DFT results

Task: estimate the MVS result for the (010) facet of K<sub>2</sub>PbSSe [P2<sub>1</sub>/m] (t<sub>film</sub> = 10.8 Å).
Answer: IP 4.2 eV

Task: estimate the DFT (r2SCAN) result for the (110) surface of Ta3Ni2 [I4/mmm] (6.7 Å film).
Answer: surface energy γ 2.6 J/m2

Task: estimate the PET-MAD-S 1.6 (machine-learned potential) result for the (010) facet of V<sub>3</sub>C [Cmcm] (t<sub>film</sub> = 12.6 Å).
Answer: surface energy γ 2.9 J/m2

Task: estimate the DD-RSH-CAM result for a neutral Te vacancy (next to 2 Cd and 2 Zn) in Cd3ZnSe2Te2 [Pm] (32-atom cell).
Answer: calculated widest band gap in the vicinity of the Fermi level 2.189 eV and calculated HOMO-LUMO energy gap ΔE<sub>HL</sub> 2.189 eV

Q: What does DFT (r2SCAN) give for Ag substituting for Al in V2AlC MAX phase [P63/mmc] (1 in 8)?
A: The substitution energy is 1.5 eV.

Q: What does r2SCAN+SOC give for Ti5MoCu2 [I4/mmm]?
A: The DOS within ~0.2 eV of E<sub>F</sub> is 1.258 states/eV per atom.

Task: estimate the DFT (r2SCAN) result for Hf<sub>4</sub>ZrC<sub>2</sub>N<sub>3</sub> [C2/m].
Answer: calculated band gap 0.0 eV

Q: What does optPBE-vdW give for vanadium at the hafnium position in Hf<sub>4</sub>GeSi [P4/mcc] (1-in-16 replacement)?
A: The DOS within ~0.4 eV of E<sub>F</sub> is 0.472 states/eV per atom.

Q: What does DFT (r2SCAN) give for the (11-20) facet of KLaSSe [R3m] (t<sub>film</sub> = 10.8 Å)?
A: The IP is 4.5 eV.

Q: What does hybrid DFT (HSE06) give for the (110) facet of LiTlSe<sub>2</sub> [I-42d] (t<sub>film</sub> = 10.5 Å)?
A: The surface energy γ is 0.3 J/m2.

Q: What does DFT (LDA) give for a sheet of GeO [Imm2] (2 layers thick)?
A: The IP is 5.9 eV.

Task: estimate the hybrid DFT (HSE06) result for K2AgAuS2 [Amm2].
Answer: calculated band gap 1.7 eV